Computed values

Within r²SCAN with spin-orbit coupling, Ga3P2Se (space group P-3m1) is found to have an E_inv (r2SCAN, negative for inverted bands) of 0.52 eV. Within r²SCAN with spin-orbit coupling, MgGa2As2Te2S2 (space group P-3m1) is found to have an E_inv (r2SCAN, negative for inverted bands) of -0.13 eV. Within r²SCAN with spin-orbit coupling, TlBiSe2 (space group Fd-3m) is found to have an E_inv (r2SCAN, negative for inverted bands) of -0.51 eV. Within r²SCAN with spin-orbit coupling, TiFe2BeSi2 (space group C2/m) is found to have an E_inv (r2SCAN, negative for inverted bands) of -0.40 eV. SnSe (space group P63/mmc) was studied in r²SCAN with spin-orbit coupling, where its E_inv (r2SCAN, negative for inverted bands) equals -1.09 eV.